First-principles data

Within r2SCAN+rVV10, a surface Si atom (bonded to 4 Ni and Si, and to Al of the adsorbate; 0.2 Å above the adsorbate-free surface's top heavy atom) beside intact adsorbed AlCl3 on clean (010)-oriented NiSi surface (Pnma convention, b shorter than a and c) (surface coverage 0.89 nm⁻²) (remark: the thin slab distorts; the surface is metastable, as it has a lower form) is found to have a shortest Si–Ni bond of 2.29 Å, a maximum Si–Ni bond length of 2.47 Å, a bond distance R(Si–Si) of 2.50 Å and a substrate–adsorbate bond distance d(Si–Al) of 2.46 Å.